DFT results

crystal & system & method & volume per cation at the transition state [Å3] & (c/a)_TS & computed band gap E$_g$ (at the transition state) [eV] \\
\hline
wurtzite Al$_{0.75}$Sc$_{0.25}$N containing 8.33 at.% gallium relative to total cations & (0001)-oriented film at -2% biaxial strain, single Al$_{32}$Sc$_{12}$Ga$_4$N$_{48}$ special quasirandom structure, lowest unconstrained polarization-switching path found for 48 formula units & r2SCAN+rVV10 & 22.80 & 1.670 & 3.61 \\